Calculated properties

DFT (r2SCAN) run on TbAl₂Si₂ [P3̄m1] finished: minimum over directions of the phonon-limited resistivity ρ at 300 K (r2SCAN, with SOC correction if any) = 10.86 uOhm cm
DFT (r2SCAN) run on Ba₂Nb₅O₉ [P4/mmm] finished: minimum over directions of the phonon-limited resistivity ρ at 300 K (r2SCAN, with SOC correction if any) = 17.16 uOhm cm
DFT (r2SCAN) run on TiNbC₂ [R3̄m], spin-orbit: if heavy finished: minimum over directions of the phonon-limited resistivity ρ at 300 K (r2SCAN, with SOC correction if any) = 18.11 uOhm cm, r2SCAN electrical resistivity anisotropy ratio (max/min, including any SOC correction) = 1.06, electrical resistivity due to phonon scattering at 77 K in the Ziman approximation, using r2SCAN with any correction for spin-orbit interaction = 1.41 uOhm cm, r2SCAN phonon-limited temperature coefficient of resistivity α at 300 K with any correction for spin-orbit coupling = 0.465 % per K, Drude relaxation time at 300 K (r2SCAN, with any spin-orbit correction) = 7.4 fs, ωp (r2SCAN + SOC correction, if any) = 5.92 eV
DFT (r2SCAN) run on YZr₅N₄ [C2/m] finished: minimum over directions of the phonon-limited resistivity ρ at 300 K (r2SCAN, with SOC correction if any) = 29.33 uOhm cm
DFT (r2SCAN) run on Zr₃SiC [Cmcm] finished: minimum over directions of the phonon-limited resistivity ρ at 300 K (r2SCAN, with SOC correction if any) = 18.52 uOhm cm
DFT (r2SCAN) run on La₃GaO [Pm3̄m] finished: minimum over directions of the phonon-limited resistivity ρ at 300 K (r2SCAN, with SOC correction if any) = 29.34 uOhm cm
DFT (r2SCAN) run on Zr₃GeN [Cmcm], spin-orbit: if heavy finished: minimum over directions of the phonon-limited resistivity ρ at 300 K (r2SCAN, with SOC correction if any) = 19.95 uOhm cm, r2SCAN electrical resistivity anisotropy ratio (max/min, including any SOC correction) = 4.03, electrical resistivity due to phonon scattering at 77 K in the Ziman approximation, using r2SCAN with any correction for spin-orbit interaction = 4.18 uOhm cm, temperature coefficient of the phonon-limited resistivity at 300 K = 0.393 % per K, Drude relaxation time at 300 K (r2SCAN, with any spin-orbit correction) = 12.6 fs, ωp (r2SCAN + SOC correction, if any) = 3.25 eV
DFT (r2SCAN) run on Zr₃AlO [Cmcm] finished: minimum over directions of the phonon-limited resistivity ρ at 300 K (r2SCAN, with SOC correction if any) = 19.80 uOhm cm
DFT (r2SCAN) run on Ca₂Pd₆As₂P₃ [I4/mmm] finished: minimum over directions of the phonon-limited resistivity ρ at 300 K (r2SCAN, with SOC correction if any) = 37.28 uOhm cm
DFT (r2SCAN) run on Nb₃AlC₂ [P6₃/mmc], spin-orbit: if heavy finished: minimum over directions of the phonon-limited resistivity ρ at 300 K (r2SCAN, with SOC correction if any) = 50.24 uOhm cm, r2SCAN electrical resistivity anisotropy ratio (max/min, including any SOC correction) = 1.66, electrical resistivity due to phonon scattering at 77 K in the Ziman approximation, using r2SCAN with any correction for spin-orbit interaction = 5.16 uOhm cm, r2SCAN phonon-limited temperature coefficient of resistivity α at 300 K with any correction for spin-orbit coupling = 0.455 % per K, Drude relaxation time at 300 K (r2SCAN, with any spin-orbit correction) = 15.0 fs, ωp (r2SCAN + SOC correction, if any) = 2.37 eV
DFT (r2SCAN) run on RbIn₂As₂ [P6₃/mmc], spin-orbit: if heavy finished: minimum over directions of the phonon-limited resistivity ρ at 300 K (r2SCAN, with SOC correction if any) = 52.49 uOhm cm, r2SCAN electrical resistivity anisotropy ratio (max/min, including any SOC correction) = 9.96, electrical resistivity due to phonon scattering at 77 K in the Ziman approximation, using r2SCAN with any correction for spin-orbit interaction = 14.47 uOhm cm, r2SCAN phonon-limited temperature coefficient of resistivity α at 300 K with any correction for spin-orbit coupling = 0.349 % per K, Drude relaxation time at 300 K (r2SCAN, with any spin-orbit correction) = 15.6 fs, ωp (r2SCAN + SOC correction, if any) = 2.05 eV
DFT (r2SCAN) run on Mg2ZrCu [I4/mmm] finished: minimum over directions of the phonon-limited resistivity ρ at 300 K (r2SCAN, with SOC correction if any) = 34.32 uOhm cm
DFT (r2SCAN) run on BaNi₅Ge₃ [Cmcm] finished: minimum over directions of the phonon-limited resistivity ρ at 300 K (r2SCAN, with SOC correction if any) = 31.60 uOhm cm
DFT (r2SCAN) run on ZrGeSi [Cmcm] finished: minimum over directions of the phonon-limited resistivity ρ at 300 K (r2SCAN, with SOC correction if any) = 14.90 uOhm cm
DFT (r2SCAN) run on NbMoGaC [P6₃mc], spin-orbit: if heavy finished: minimum over directions of the phonon-limited resistivity ρ at 300 K (r2SCAN, with SOC correction if any) = 27.63 uOhm cm, r2SCAN electrical resistivity anisotropy ratio (max/min, including any SOC correction) = 3.69, electrical resistivity due to phonon scattering at 77 K in the Ziman approximation, using r2SCAN with any correction for spin-orbit interaction = 4.50 uOhm cm, r2SCAN phonon-limited temperature coefficient of resistivity α at 300 K with any correction for spin-orbit coupling = 0.412 % per K, Drude relaxation time at 300 K (r2SCAN, with any spin-orbit correction) = 6.5 fs, ωp (r2SCAN + SOC correction, if any) = 4.54 eV
DFT (r2SCAN) run on LaNi2Rh3 [P6/mmm] finished: minimum over directions of the phonon-limited resistivity ρ at 300 K (r2SCAN, with SOC correction if any) = 24.74 uOhm cm
DFT (r2SCAN) run on Zr₈Al [I4/mmm] finished: minimum over directions of the phonon-limited resistivity ρ at 300 K (r2SCAN, with SOC correction if any) = 93.63 uOhm cm
DFT (r2SCAN) run on LaPdCd₂ [Cmcm] finished: minimum over directions of the phonon-limited resistivity ρ at 300 K (r2SCAN, with SOC correction if any) = 20.19 uOhm cm
DFT (r2SCAN) run on RhCuGa₂ [Cmme] finished: minimum over directions of the phonon-limited resistivity ρ at 300 K (r2SCAN, with SOC correction if any) = 19.81 uOhm cm
DFT (r2SCAN) run on orthorhombic Ti₂NbAl finished: minimum over directions of the phonon-limited resistivity ρ at 300 K (r2SCAN, with SOC correction if any) = 59.14 uOhm cm
DFT (r2SCAN) run on Ba₅Mg₄Ag₄ [I4/m] finished: minimum over directions of the phonon-limited resistivity ρ at 300 K (r2SCAN, with SOC correction if any) = 46.88 uOhm cm
DFT (r2SCAN) run on Sc₅N₄ [C2/m], spin-orbit: if heavy finished: minimum over directions of the phonon-limited resistivity ρ at 300 K (r2SCAN, with SOC correction if any) = 12.49 uOhm cm, r2SCAN electrical resistivity anisotropy ratio (max/min, including any SOC correction) = 3.72, phonon-limited electrical resistivity at 77 K from the Ziman formula = 0.61 uOhm cm, r2SCAN phonon-limited temperature coefficient of resistivity α at 300 K with any correction for spin-orbit coupling = 0.511 % per K, Drude relaxation time at 300 K (r2SCAN, with any spin-orbit correction) = 27.7 fs, ωp (r2SCAN + SOC correction, if any) = 3.09 eV
DFT (r2SCAN) run on Y₃NiGe₃ [C2/m] finished: minimum over directions of the phonon-limited resistivity ρ at 300 K (r2SCAN, with SOC correction if any) = 73.62 uOhm cm
DFT (r2SCAN) run on LaCuSi [P6₃/mmc] finished: minimum over directions of the phonon-limited resistivity ρ at 300 K (r2SCAN, with SOC correction if any) = 37.17 uOhm cm